First-principles data

Task: estimate the scalar-relativistic r2SCAN result for an isolated pair of neutral Al and Mn atoms (lowest electronic state found, spin-unrestricted).
Answer: ⟨S²⟩ value at R = 0.45 Å 0.00, ⟨S²⟩ value at R = 0.5 Å 0.00, ⟨S²⟩ value at R = 0.6 Å 0.00, ⟨S²⟩ value at R = 0.7 Å 0.00, ⟨S²⟩ value at R = 0.8 Å 0.51 and ⟨S²⟩ value at R = 0.9 Å 2.01

Q: What does r2SCAN give for an O atom (bonded to 1 In, 1 Ga and 2 Zn at 1.92 to 2.22 Å) in amorphous In-Ga-Zn-O (In:Ga:Zn = 1:3:6) (defect-free, quenched sample 4) (remark: such values missed their lab check; a learned potential made the glass)?
A: The ¹⁷O NMR quadrupolar coupling parameter C_Q is -2.46 MHz and the EFG asymmetry parameter η is 0.34.

Task: estimate the PBEsol result for randomly distributed substitutional Cl on Ru sites in RuAl (ruthenium aluminide) (Pm$\bar{3}$m, cubic) (6.1 per 100 lattice sites, or 12% of the Ru sites) (remark: many defects may have changed form on relaxing).
Answer: typical nearest-neighbour Cl–Cl separation 3.05 Å, typical distance d(Cl–Ru) to the closest Ru atom 2.50 Å, typical distance d(Cl–Al) to the closest Al atom 2.36 Å, typical nearest-neighbour Ru–Ru separation 2.94 Å, typical distance d(Ru–Al) to the closest Al atom 2.50 Å and typical nearest-neighbour Al–Al separation 2.82 Å

Task: estimate the r2SCAN-D4/SMD//B3LYP-D4 result for the aqueous cleavage of the Si-O bond of SiF-O at a corner of the cube Si8O12, whose other corners bear H (a cluster model of SiO2) by water (3 further explicit waters, in pure water, associative path) (remark: this method missed its lab check).
Answer: Gibbs free energy barrier at 25 °C (largest rise from the reactants or any preceding minimum) 55.6 kJ mol⁻¹ and per-bond log10 TST rate (rate in s⁻¹) in water alone at T = 25 °C 3.1

Q: What does r2SCAN give for a Zn atom (bonded to 4 O; 2.27 Å from the defect) at an O vacancy (charge +2; the missing O was bonded to 4 Zn; nearest metals Zn at 2.1 Å, Zn at 2.3 Å, Zn at 2.3 Å, Zn at 2.4 Å and Zn at 2.9 Å) in Ga-Zn-O in the amorphous phase (Ga:Zn at. ratio 1:5) (remark: such values missed their lab check; a learned potential made the glass)?
A: The C_Q (e²qQ/h) of ⁶⁷Zn is -28.2 MHz and the EFG asymmetry parameter η is 0.72.

Task: estimate the r2SCAN molecular dynamics result for the recoil ejection of SiCl from the surface of Si(111) with an on-top H monolayer (one per top Si) in which Cl replaces H at an areal density of 2.6 nm⁻² (kick along the outward normal to the group SiCl as a whole, which has 3 Si-Si bonds to the surface and whose Si lies 2.08 Å below the highest atom, 1.15 nm² cell at 0 K) (remark: not checked against measurements).
Answer: outward E$_{kin}$ of SiCl after escape (estimate for 9.603 eV recoil) 0.61 eV

Task: estimate the B2GP-PLYP-D3(BJ)//ωB97X-D3(BJ) result for gaseous GeF(OH) (name: fluoro(hydroxo)germanium) (remark: not checked against measurements).
Answer: first vertical ionization energy 11.15 eV, IP_ad 10.56 eV, vertical EA 0.14 eV, adiabatic electron affinity 0.36 eV and vertical electron detachment energy of the anion 0.52 eV

Q: What does r2SCAN+rVV10//rev-vdW-DF2 give for CH$_3$OH* → CH$_3$* + OH* on Ru/Si-terminated RuSi(110) with the CsCl structure (remark: the same calculation in rev-vdW-DF2 missed its lab check)?
A: The activation barrier relative to the adsorbed reactant is 1.52 eV and the transition-state energy referenced to the vapor-phase reactant is 0.81 eV.

Q: What does one-shot HSE06 on r2SCAN+rVV10 orbitals and geometries give for a slab model of the monoclinic HfO$_2$ (110) surface (P21/c, free-standing, 8 cation layers) (with 5 H2O taken up on each face per 38 Å² cell) (remark: this method missed its lab check; some molecules are loosely bound and turn easily; sensitive to the arrangement of H; the k-mesh can miss a band edge)?
A: The ionization energy from the bulk VBM averaged over both surfaces is 7.43 eV.

Q: What does B2GP-PLYP-D3(BJ)//ωB97X-D3(BJ) give for the electron-induced heterolytic cleavage TeHCl → TeH⁺ + Cl⁻ in the gas phase (remark: not checked against measurements)?
A: The thermodynamic threshold (T = 0 K) is 7.88 eV.

Q: What does scalar-relativistic LDA give for an isolated pair of neutral Ca and Br atoms (lowest electronic state found, head-on collision, by centre-of-mass energy) (remark: not checked against measurements)?
A: The minimum approach distance at an energy of 1 eV is 1.842 Å, the minimum approach distance at an energy of 3 eV is 1.768 Å, the minimum approach distance at an energy of 10 eV is 1.601 Å, the minimum approach distance at an energy of 30 eV is 1.360 Å, the minimum approach distance at an energy of 100 eV is 1.052 Å and the minimum approach distance at an energy of 300 eV is 0.789 Å.

Q: What does r2SCAN give for the CsCl-type NiAl(110) / about 10 Å of melt-quenched Ta3SiN2 / CsCl-type NiAl(110) junction (the lowest in energy of 3 small samples, listed from the bottom up, close-packed rows parallel) (remark: this method missed its lab check; a learned potential made the glass)?
A: The lowest unrelaxed work of separation among the cuts is 3.57 J/m², the relaxed work of separation at the weakest rigid cut is 2.81 J/m², the rigid work of separation (between the lower NiAl and the Ta3SiN2) is 3.69 J/m² and the rigid work of separation (between the Ta3SiN2 and the upper NiAl) is 3.93 J/m².

Q: What does HSE06 ΔSCF on r2SCAN geometries give for an O atom (neighbours Zn at 1.95 Å (which has 4 O), Ga at 1.96 Å (5 O), Zn at 1.97 Å (4 O), Zn at 2.07 Å (4 O)) in amorphous In-Ga-Zn-O (In:Ga:Zn = 3:1:2) (defect-free, quenched sample 7) (remark: not checked against measurements; a learned potential made the glass)?
A: The E$_B$(O 1s) − ⟨E$_B$(O 1s, defect-free film)⟩ is 0.55 eV.

Task: estimate the vdW-DF2 result for SiMe4 adsorbed on bare W(110) (coverage 0.88 per nm², intact) (remark: the same calculation in r2SCAN+rVV10 missed its lab check).
Answer: adsorbate binding energy E$_b$ (more negative = stronger binding) -0.35 eV

Task: estimate the HSE06 result for the As$_{\mathrm{Si}}$-V$_{\mathrm{O}}$ associate in alpha-quartz silica (P3$_2$21, trigonal) (net spin 0 μB at charge +1 and 1 μB at charge 0, in a metastable form at charge +1) (remark: such values missed their lab check).
Answer: reorganisation energy λ for q = +1, starting at the q = 0 equilibrium geometry 1.83 eV, Huang-Rhys parameter for charge state +1, from the relaxed geometry of charge state 0 81, effective vibrational quantum ħΩ at charge +1 along the generalized coordinate Q between charge states +1 and 0 19 meV, reorganisation energy λ for q = 0, starting at the q = +1 equilibrium geometry 2.00 eV, Huang-Rhys parameter for charge state 0, from the relaxed geometry of charge state +1 83 and effective vibrational quantum ħΩ at charge 0 along the generalized coordinate Q between charge states +1 and 0 21 meV

Q: What does ωB97M-V//ωB97X-D3(BJ) give for the gas-phase dissociation NbF3Cl2 → NbF3Cl + Cl (remark: not checked against measurements)?
A: The BDE(0 K) is 3.34 eV.

Task: estimate the r2SCAN+rVV10 result for the reaction Ru(EtCp)(dmpd) → C14H19Ru* + H* (by C-H scission; Ru(EtCp)(dmpd) = (2,4-dimethylpentadienyl)(ethylcyclopentadienyl)ruthenium) on clean (111) surface of copper (0.88 nm² cell) (remark: crowded by its periodic images).
Answer: C–H separation at the saddle point for the bond that breaks 1.62 Å, lower limit on the imaginary-mode wavenumber at the TS 891 1/cm and zero-point energy difference between the transition state and the separated reactants -0.25 eV

Task: estimate the PBE0-D3(BJ)//ωB97X-D3(BJ) result for the electron-attachment-induced fragmentation of vapor-phase SiH$_2$(NiPr$_2$) into SiH(NiPr$_2$)⁻ and neutral H (remark: not checked against measurements).
Answer: thermodynamic threshold (T = 0 K) 2.01 eV

Task: estimate the LDA result for a rutile cell of 8 TiO$_2$ formula units with 2 Ti replaced with Y and 1 O atom removed (lowest arrangement found, (110) film at 0% biaxial strain, space group Imm2, the ideal rutile cell's axes a ≤ b, single domain at 0 K and fixed strain) (remark: the same calculation in r2SCAN+rVV10 missed its lab check; for one orientation of the dopants; undoped rutile TiO2 comes out much too soft).
Answer: isotropic average of the static dielectric tensor 32.5, static out-of-plane permittivity 13.9, static dielectric constant along a 28.9, static dielectric constant along b 28.9 and static relative permittivity along the c axis 39.6

Q: What does HISS give for a silicon dangling bond with two O back-bonds and one Si back-bond near the SiO$_2$/Si(001) interface (model no. 2) (0.9 Å into the amorphous SiO2 from interface 1, total charge 0, reaction: Si-H → H in one of that atom's back bonds) (remark: one path at one site in one model; the bonds that change differ from those named; a lower spin state wasn't relaxed; the same calculation in HSE06 missed its lab check)?
A: The forward barrier height is 2.69 eV and the E$_a$,rev is 1.41 eV.

Task: estimate the ωB97X-D3(BJ) result for the transition state of the gas-phase protolysis Ru(C2H5)Cp(CO)2 + HI → RuCpI(CO)2 + C2H6 (singlet path).
Answer: r(H–C) for the bond being formed 1.50 Å and MBO of the forming H–C bond 0.24

Task: estimate the r2SCAN+rVV10 result for polar Pca2₁ ZrO$_2$ containing Mg on 3.12% of cation sites together with compensating O-site vacancies on 1.56% of O sites ((001) film at 0% biaxial strain, one quasi-random Zr31MgO63 cell, single domain, axis 1 the long one and 3 along the polarization as counted from fluorite).
Answer: clamped-ion piezoelectric constant e33 0.62 C/m², ionic contribution to the piezoelectric coefficient e33 -2.09 C/m² and elastic constant C33 without internal-strain relaxation 418 GPa

Q: What does harmonic transition-state theory on rev-vdW-DF2 give for the elementary step CHNH* → CH* + NH* on NiSi(111) with mixed Ni/Si termination (remark: this method missed its lab check on barriers)?
A: The log10 of the forward rate constant in s⁻¹ at 200 °C is 3.0, the log10 of the forward rate constant in s⁻¹ at 300 °C is 4.9, the log10 of the forward rate constant in s⁻¹ at 400 °C is 6.2 and the log10 of the reverse reaction rate per site in s⁻¹ at unit coverages and 300 °C is 0.5.

Q: What does ωB97X-D3(BJ) give for gaseous PH2(SiMe3)⁺ (doublet, cation of: (trimethylsilyl)phosphine)?
A: The P Hirshfeld charge is 0.35 e, the Hirshfeld charge on each terminal H atom bonded to the central P is 0.07 e, the Hirshfeld charge on the trimethylsilyl ligand is 0.51 e, the Hirshfeld spin on P is 0.84, the Hirshfeld spin population on each terminal H atom bonded to the central P is 0.03 and the Hirshfeld spin population on the trimethylsilyl ligand is 0.10.